hexagonal Tb3Nb2B10 [#191]
functional: DFT-PBE
bulk modulus: 207 GPa

tetragonal LuNiAlSi2 [#119]
functional: DFT (r2SCAN)
bulk modulus: 128 GPa

ferroelectric RDP (RbH2PO4)
functional: DFT (r2SCAN)
bulk modulus: 27 GPa

rhombohedral PdPtF6 [#148]
functional: DFT (r2SCAN)
bulk modulus: 43 GPa

tetragonal PdTeI [#131]
functional: r2SCAN+rVV10
bulk modulus: 33 GPa

rhombohedral Na2CuBe3P3 [#160]
functional: r2SCAN+rVV10
bulk modulus: 64 GPa

MnUF6 [R-3]
functional: r2SCAN+rVV10
bulk modulus: 25 GPa

orthorhombic TiSi [#65]
functional: DFT (r2SCAN)
bulk modulus: 139 GPa

NaAlH4 [I41/a]
functional: DFT (r2SCAN)
bulk modulus: 21 GPa

anti-CdI2-type W2C
functional: DFT (r2SCAN)
bulk modulus: 333 GPa

UAsSe [P4/nmm]
functional: DFT (r2SCAN)
bulk modulus: 83 GPa
measured: bulk modulus = 99 GPa

trigonal Hg2WS2 [#156]
functional: r2SCAN+rVV10
bulk modulus: 46 GPa

orthorhombic Ni2As [#36]
functional: DFT (r2SCAN)
bulk modulus: 168 GPa

triclinic MoO3 [#2]
functional: r2SCAN+rVV10
bulk modulus: 57 GPa

tetragonal La2MgAg4In [#123]
functional: DFT (r2SCAN)
bulk modulus: 66 GPa

tetragonal GdMo4C4 [#87]
functional: DFT (r2SCAN)
bulk modulus: 207 GPa

orthorhombic NaReO4 [#63]
functional: DFT (r2SCAN)
bulk modulus: 21 GPa

B1 SiC, spin polarisation off
functional: DFT (r2SCAN)
bulk modulus: 270 GPa
measured: SiC (cubic, F-43m): bulk modulus = 225 GPa

trigonal Li2BaEuSb2 [#164]
functional: DFT (r2SCAN)
bulk modulus: 34 GPa

tetragonal Li2(BF4)F [#111]
functional: DFT-PBE
bulk modulus: 19 GPa

tetragonal MgIr4Zn3 [#123]
functional: DFT (r2SCAN)
bulk modulus: 209 GPa

tetragonal MgUHf2N4 [#139]
functional: DFT (r2SCAN)
bulk modulus: 220 GPa

tetragonal Ti2Ru4SiB [#123]
functional: DFT (r2SCAN)
bulk modulus: 266 GPa

CsCl-type PdIn
functional: DFT-PBE
bulk modulus: 110 GPa